DFT results

With r2SCAN, we obtain for the Ti6Mo2Ge(0001) surface (R-3) a vacuum work function of 3.43 eV.
Calculations on Sc2Fe3Si3 (Cmcm) with r2SCAN yield a largest atom-resolved magnetic moment of 2.55 μB, a magnetization of 0.00 T, an abs(P(EF)) of 0.00 % and a magnetic energy difference ΔE = E_other − EFM (lowest-energy other order) of -26 meV per magnetic atom.
With r²SCAN+U+rVV10, we obtain for Ta2O5 (I4_1/amd) a heat of formation of -3.15 eV per atom. Experiment gives Ta2O5 (phase not stated) a formation enthalpy of -2027 kJ/mol.
Calculations on Li2Cu4AuAsCl (P4/nmm) with r2SCAN yield a heat of formation of -0.60 eV per atom.
Calculations on Mg5In2S8 (P-3m1) with r²SCAN+rVV10 yield a ρ of 3.44 g/cc and a cohesion energy of 3.96 eV per atom.
With r²SCAN+U, we obtain for FeMoO4 (I4_1md) a calculated Eg (direct) of 1.33 eV.
With r²SCAN+U+rVV10, we obtain for Cu3FeGa2Rh2O9 (P-6m2) (remark: the magnetic order is undecided) a total magnetic moment per atom of 0.00 μB/atom.
Calculations on GaTaO4 (I4_1/a) with r2SCAN yield a shear modulus G of 90.3 GPa and a Young's modulus (Y) of 242 GPa.
Calculations on the Co2Rh(11-20) surface (P6_3/mmc) with r2SCAN yield a surface formation energy of 2.42 J/m².
With PBEsol+DMFT at 600 K with a fixed double counting, we obtain for Mn2ZnC (P6_3/mmc) (double counting: fixed, bands: pbesol, kelvin: 600) a percentage of magnetic-ion-derived states at the poorer edge of the DMFT gap Eg, reported as 0 if Eg is zero or set by a wide band of 0.00 %.
Calculations on the (01-18) surface of Nb2Cr2C3 (R-3m) with r2SCAN yield a surface formation energy of 1.78 J/m².
Calculations on LaMoN3 (Ama2) with r2SCAN yield a total magnetic moment per atom of 0.00 μB/atom.